perovskite modification of SrHfO3, (001)-oriented film under -2% biaxial strain, space group P21/m, pseudocubic axes with a ≤ b, single domain, 0 K, constant strain; PBEsol (remark: not checked against measurements); permittivity between fields of ±1 MV/cm (normal to the film): 35.4; polarization induced by 1 MV/cm (normal to the film): 3.05 μC/cm²; energy density stored at 1 MV/cm (normal to the film): 1.53 J/cm³
rutile TiO2 with 1 Sn for Ti in 8 formula units, (110) film at +2% biaxial strain, space group Cm, the ideal rutile cell's axes a ≤ b, single domain at 0 K and fixed strain; LDA (remark: the same calculation in r2SCAN+rVV10 missed its lab check; the cell is polar, so this may be a frozen ferroelectric's response; undoped rutile TiO2 comes out much too soft); permittivity between fields of ±1 MV/cm (normal to the film): 84.4; polarization induced by 1 MV/cm (normal to the film): 7.39 μC/cm²; energy density stored at 1 MV/cm (normal to the film): 3.61 J/cm³
rutile-phase TiO2 containing 1 Al and 1 Ta in place of Ti atoms per 8 formula units, lowest-energy ordering found, (110) film commensurate with its MoO2 substrate, monoclinic Cm, ideal rutile axes chosen so that a ≤ b, single domain, mechanically clamped response at 0 K; LDA (remark: the same calculation in r2SCAN+rVV10 missed its lab check; for one orientation of the dopants; the cell is polar, so this may be a frozen ferroelectric's response; undoped rutile TiO2 comes out much too soft); permittivity between fields of ±1 MV/cm (normal to the film): 68.7; polarization induced by 1 MV/cm (normal to the film): 5.99 μC/cm²; energy density stored at 1 MV/cm (normal to the film): 2.96 J/cm³
rutile-type TiO2, (110) film at 0% biaxial strain, space group I212121, the ideal rutile cell's axes a ≤ b, single domain at 0 K and fixed strain; PBEsol (remark: the same calculation in r2SCAN+rVV10 missed its lab check; its symmetry isn't settled; undoped rutile TiO2 comes out much too soft); permittivity between fields of ±1 MV/cm (normal to the film): 225; polarization induced by 1 MV/cm (normal to the film): 19.83 μC/cm²; energy density stored at 1 MV/cm (normal to the film): 7.53 J/cm³
rutile-phase TiO2 containing 2 Sc and 2 Sb in place of Ti atoms per 8 formula units, lowest arrangement found, stress-free, space group C2/m, the ideal rutile cell's axes a ≤ b, single domain at 0 K and fixed strain; LDA (remark: the same calculation in r2SCAN+rVV10 missed its lab check; undoped rutile TiO2 comes out much too soft); permittivity between fields of ±1 MV/cm (along b): 45.7; polarization induced by 1 MV/cm (along b): 3.96 μC/cm²; energy density stored at 1 MV/cm (along b): 1.98 J/cm³
perovskite BaTiO3 with 1 Ti replaced by Y and 1 O by F in a supercell of 8 formula units, lowest-energy configuration found, zero stress, space group P1, pseudocubic axes a ≤ b ≤ c, single-domain response at 0 K and constant strain; r2SCAN+rVV10 with PBEsol's Born charges and ε∞ (remark: this method missed its lab check; the cell is polar, so this may be a frozen ferroelectric's response); permittivity between fields of ±1 MV/cm (along a): 33.6; polarization induced by 1 MV/cm (along a, in the stiffer sense): 2.64 μC/cm²; energy density stored at 1 MV/cm (along a, in the stiffer sense): 1.29 J/cm³; polarization induced by 1 MV/cm (along a, in the softer sense): 3.13 μC/cm²; energy density stored at 1 MV/cm (along a, in the softer sense): 1.63 J/cm³
rock-salt MgO with 2 Be for Mg in 16 formula units, one quasi-random cell, (001) film at 0% biaxial strain, space group Cm, pseudocubic axes a ≤ b, single domain at 0 K and fixed strain; PBEsol (remark: not checked against measurements; r2SCAN+rVV10 misses the rise in permittivity seen in real (Be,Mg)O films); permittivity between fields of ±1 MV/cm (normal to the film): 10.1; polarization induced by 1 MV/cm (normal to the film, in the stiffer sense): 0.80 μC/cm²; energy density stored at 1 MV/cm (normal to the film, in the stiffer sense): 0.40 J/cm³
Al/F co-substituted rutile TiO2 (1 Ti-site Al and 1 O-site F per 8 f.u.), lowest-energy configuration found, (110) film epitaxially strained to SnO2, space group P1, ideal rutile axes with a ≤ b, single domain at 0 K and constant strain; LDA (remark: the same calculation in r2SCAN+rVV10 missed its lab check; the cell is polar, so this may be a frozen ferroelectric's response; undoped rutile TiO2 comes out much too soft); permittivity between fields of ±1 MV/cm (normal to the film): 37.4; polarization induced by 1 MV/cm (normal to the film, in the stiffer sense): 3.11 μC/cm²; energy density stored at 1 MV/cm (normal to the film, in the stiffer sense): 1.54 J/cm³
anatase TiO2 supercell of 8 formula units with 1 Al and 1 V substituting for Ti, lowest-energy arrangement identified, zero stress, space group P2, ideal anatase setting with a ≤ b, monodomain, clamped (constant-strain) response at 0 K; PBEsol (remark: the same calculation in r2SCAN+rVV10 missed its lab check; functionals disagree on whether it's polar; seems to include a switch that may be irreversible; the cell is polar, so this may be a frozen ferroelectric's response); permittivity between fields of ±1 MV/cm (along b): 95.0; polarization induced by 1 MV/cm (along b, in the stiffer sense): 6.15 μC/cm²; energy density stored at 1 MV/cm (along b, in the stiffer sense): 2.73 J/cm³; polarization induced by 1 MV/cm (along b, in the softer sense): 10.51 μC/cm²; energy density stored at 1 MV/cm (along b, in the softer sense): 3.54 J/cm³
perovskite SrTiO3 with 1 Ba for Sr in 4 formula units, (001) film at 0% biaxial strain, space group Pm, pseudocubic axes a ≤ b, single domain at 0 K and fixed strain; r2SCAN+rVV10 with PBEsol's Born charges and ε∞ (remark: this method missed its lab check; for one orientation of the dopants; seems to include a switch that may be irreversible; the cell is polar, so this may be a frozen ferroelectric's response; omits the quantum motion that keeps real SrTiO3 non-polar); permittivity between fields of ±1 MV/cm (normal to the film): 253; polarization induced by 1 MV/cm (normal to the film, in the stiffer sense): 10.14 μC/cm²; energy density stored at 1 MV/cm (normal to the film, in the stiffer sense): 4.12 J/cm³
(001)-oriented rock-salt MgO/BeO superlattice, 7 and 1 cation planes in turn, stress-free, space group Pmc21, pseudocubic axes a ≤ b, single domain at 0 K and fixed strain; LDA (remark: not checked against measurements; functionals give different space groups; r2SCAN+rVV10 misses the rise in permittivity seen in real (Be,Mg)O films); permittivity between fields of ±1 MV/cm (normal to the layers): 14.7; polarization induced by 1 MV/cm (normal to the layers): 1.21 μC/cm²; energy density stored at 1 MV/cm (normal to the layers): 0.61 J/cm³
anatase (TiO2)_8 containing 7 substitutional Ge at Ti positions, one quasi-random arrangement, no external stress, P-42m space group, axes of the anatase parent cell with a ≤ b, single-domain fixed-cell response at 0 K; r2SCAN+rVV10 with PBEsol's Born charges and ε∞ (remark: this method missed its lab check); permittivity between fields of ±1 MV/cm (along b): 13.6; polarization induced by 1 MV/cm (along b): 1.11 μC/cm²; energy density stored at 1 MV/cm (along b): 0.56 J/cm³
P/N co-substituted rutile TiO2 (1 Ti-site P and 1 O-site N per 8 f.u.), stress-free P1 phase, most stable arrangement tested, ideal rutile frame with a ≤ b, single-domain state at fixed strain and 0 K; PBEsol (remark: the same calculation in r2SCAN+rVV10 missed its lab check; the cell is polar, so this may be a frozen ferroelectric's response; undoped rutile TiO2 comes out much too soft); permittivity between fields of ±1 MV/cm (along b): 89.1; polarization induced by 1 MV/cm (along b, in the stiffer sense): 7.24 μC/cm²; energy density stored at 1 MV/cm (along b, in the stiffer sense): 3.53 J/cm³; polarization induced by 1 MV/cm (along b, in the softer sense): 8.37 μC/cm²; energy density stored at 1 MV/cm (along b, in the softer sense): 4.27 J/cm³
Ruddlesden-Popper Ca2ZrO4, (001) film at +2% biaxial strain, space group Pbca, the ideal Ruddlesden-Popper cell's axes a ≤ b, single domain at 0 K and fixed strain; LDA (remark: not checked against measurements); permittivity between fields of ±1 MV/cm (normal to the film): 14.0; polarization induced by 1 MV/cm (normal to the film): 1.15 μC/cm²; energy density stored at 1 MV/cm (normal to the film): 0.57 J/cm³
(Al, P) co-doped anatase TiO2 (1 Al_Ti + 1 P_Ti in 16 f.u.), lowest-energy arrangement identified, zero stress, space group P1, ideal anatase setting with a ≤ b, monodomain, clamped (constant-strain) response at 0 K; LDA (remark: the same calculation in r2SCAN+rVV10 missed its lab check; the cell is polar, so this may be a frozen ferroelectric's response; one mode may be slightly unstable); permittivity between fields of ±1 MV/cm (along b): 39.1; polarization induced by 1 MV/cm (along b, in the stiffer sense): 3.37 μC/cm²; energy density stored at 1 MV/cm (along b, in the stiffer sense): 1.68 J/cm³; polarization induced by 1 MV/cm (along b, in the softer sense): 3.39 μC/cm²; energy density stored at 1 MV/cm (along b, in the softer sense): 1.69 J/cm³
perovskite SrTiO3 with 1 Hf for Ti in 4 formula units, (001) film at +1% biaxial strain, space group P1, pseudocubic axes a ≤ b, single domain at 0 K and fixed strain; r2SCAN+rVV10 with PBEsol's Born charges and ε∞ (remark: this method missed its lab check; for one orientation of the dopants; seems to include a switch that may be irreversible; the cell is polar, so this may be a frozen ferroelectric's response; omits the quantum motion that keeps real SrTiO3 non-polar); permittivity between fields of ±1 MV/cm (normal to the film): 168; polarization induced by 1 MV/cm (normal to the film, in the stiffer sense): 4.29 μC/cm²; energy density stored at 1 MV/cm (normal to the film, in the stiffer sense): 2.09 J/cm³